First-principles data

compound, symmetry, case, theory, remark, result, experiment
BaCuSi2P3, "P21/m, #11", -, r2SCAN, -, one-dimensional √⟨u²⟩ for Ba at 0 K 4.4 pm; one-dimensional √⟨u²⟩ for Ba at 300 K 12.2 pm, -
BaPt4As6, "C2/c, #15", at 600 K, r2SCAN, -, third- to second-order force ratio F3/F2 in percent at classical thermal displacements 19; % of heat-carrying phonon scattering from 4ph processes 7; Wigner coherence term as a percentage of total κL 4, -
fairfieldite (Ca2Mn(PO4)2·2H2O), -, -, r2SCAN+U, -, maximum phonon wavenumber 3300 cm⁻¹; maximum longitudinal phonon frequency at the Gamma point 3300 cm⁻¹; ⟨ωph⟩ 707 cm⁻¹; Debye temperature from the first moment of the phonon density of states 1357 K; width of the widest forbidden frequency range between phonon bands 1350 cm⁻¹; vibrational zero-point energy 131.6 meV per atom, -
C40 NbSi2, P6222, at 300 K, r2SCAN, "metallic, and in good metals electrons carry most of the heat; the lattice part leaves out scattering by electrons, so may be too high", carrier thermal conductivity at 300 K according to the Wiedemann–Franz law 24 W m⁻¹ K⁻¹; lattice thermal conductivity (κl) along [100] 22 W m⁻¹ K⁻¹; lattice thermal conductivity along the b axis 22 W m⁻¹ K⁻¹; κL along c 27 W m⁻¹ K⁻¹, thermal conductivity = 16.6 W/(m K) (293 K)
Zn2Pd3O8, C2/m, -, r2SCAN, -, electronic dielectric constant 7.98; ionic dielectric constant 5.13; refractive index 2.82; optical birefringence 0.584; R (below Eg) 0.228; αel 24.4 Å³ per formula unit, -
Rb3FeO3, "C2/m, #12", -, r2SCAN+U, -, minimum Fe–O interatomic distance 1.86 Å; minimum Rb–O interatomic distance 2.70 Å, -
BaZnPF, P4/nmm, at 300 K, r2SCAN, -, median phonon mean free path for heat conduction 30 nm; thermal-conductivity-weighted median phonon group velocity 2.2 km/s; τ_median of heat-conducting phonons 14 ps, -
Zr5Si3N, "P63/mcm, #193", -, r2SCAN, -, dimensionless electron–phonon coupling (EPC) strength λ 0.45; relative contribution of the three lowest phonon branches to λ 40 %; superconducting critical temperature Tc 0.53 K; Tc (anisotropic) 0.58 K; McMillan superconducting critical temperature 0.67 K; Tc (Allen-Dynes) 0.68 K, -
Y2Ag2Te3Se, Cm, -, HSE06 + SOC, -, intrinsic thermopower at 600 K with a scattering rate proportional to the density of states 766 μV K⁻¹; intrinsic thermopower at 900 K with a scattering rate proportional to the density of states 481 μV K⁻¹, -
GaGeS, "R-3m, #166", at 600 K, r2SCAN+rVV10, -, frequency ω at which the normalized cumulative κL reaches 50% 67 cm⁻¹; frequency ω at which the normalized cumulative κL reaches 90% 122 cm⁻¹, -
AsS2, "P21, #4", -, r2SCAN and r2SCAN+rVV10, -, largest linear electro-optic coefficient 3.77 pm/V; (n³r)_max 65.3 pm/V; highest n³r normalized by the relative permittivity in the field direction 8.80 pm/V, -
Ca3CoNb2O9, P21/c, -, r2SCAN+U and HSE06, -, static relative permittivity 29.1, "Ca3CoNb2O9 (phase not stated): static permittivity = 29 (ceramic, at microwave frequency)"
RhTeCl, "C2/m, #12", -, HSE06 + SOC, -, undoped Seebeck coefficient along the best-conducting direction at 900 K -557 μV K⁻¹; 900 K undoped thermopower along the axis of second-highest σ -616 μV K⁻¹; undoped Seebeck coefficient along the third-best conducting direction at 900 K -304 μV K⁻¹, -
LaYO2(O2), "Cm, #8", -, r2SCAN, -, largest linear electro-optic coefficient 2.31 pm/V; (n³r)_max 20.7 pm/V; highest n³r normalized by the relative permittivity in the field direction 1.51 pm/V, -
Cu2S, P43212, -, r2SCAN, -, ν of the strongest IR band 297 cm⁻¹; integrated molar absorption coefficient of the strongest IR band 148 km/mol; total intensity of the IR-active modes 322 km/mol; highest polar longitudinal optical phonon frequency 326 cm⁻¹, -
Sr6YAl(BO3)6, "R-3, #148", mobile holes (h⁺), HSE06 + SOC, "The holes are so heavy that they may hop rather than move in bands, which the calculation assumes", peak relaxation-time-normalized power factor at 300 K 4.7 ×10¹⁰ W/(m K² s); peak relaxation-time-normalized power factor at 600 K 5.1 ×10¹⁰ W/(m K² s); peak relaxation-time-normalized power factor at 900 K 4.9 ×10¹⁰ W/(m K² s), -